{"formula": "CsCrICl2", "sg": "P4_2/mcm", "xc": "r²SCAN+U", "net magnetic moment [μB/atom]": 0.0}
{"formula": "tungsten(IV) chloride", "sg": "C2/m", "xc": "r²SCAN", "net magnetic moment [μB/atom]": 0.0}
{"formula": "Tb2Ir3Cu", "sg": "R-3m", "xc": "r²SCAN", "remark": "4f moments left out", "net magnetic moment [μB/atom]": 0.0}
{"formula": "ScPt2Sn2", "sg": "P2_1/m", "xc": "r²SCAN", "net magnetic moment [μB/atom]": 0.0}
{"formula": "NaBaF3", "sg": "Pm-3m", "xc": "PBE", "net magnetic moment [μB/atom]": 0.0}
{"formula": "Ca2(CN2)Te", "sg": "C2/m", "xc": "r²SCAN", "net magnetic moment [μB/atom]": 0.0}
{"formula": "ScCoC2", "sg": "P4/nmm", "xc": "r²SCAN", "net magnetic moment [μB/atom]": 0.0}
{"formula": "TiFeRuGe", "sg": "F-43m", "xc": "r²SCAN", "net magnetic moment [μB/atom]": 0.0}
{"formula": "Gd2Ru5Ga9", "sg": "I4/mmm", "xc": "r²SCAN", "net magnetic moment [μB/atom]": 0.0}
{"formula": "CuFe2F8", "sg": "C2/m", "xc": "r²SCAN+U", "net magnetic moment [μB/atom]": 0.0}
{"formula": "Tl2CuFeCl6", "sg": "Fm-3m", "xc": "r²SCAN+U+rVV10", "net magnetic moment [μB/atom]": 0.0}
{"formula": "BaMgTiO4", "sg": "I-4", "xc": "r²SCAN", "net magnetic moment [μB/atom]": 0.0}
{"formula": "CaLu2Te4", "sg": "P2/c", "xc": "r²SCAN+rVV10", "net magnetic moment [μB/atom]": 0.0}
{"formula": "MgBe4O5", "sg": "P2_1", "xc": "r²SCAN", "net magnetic moment [μB/atom]": 0.0}
{"formula": "Ti3CO2", "sg": "Immm", "xc": "PBE", "net magnetic moment [μB/atom]": 0.0}
{"formula": "Pd3Ge", "sg": "Pnma", "xc": "r²SCAN", "net magnetic moment [μB/atom]": 0.0}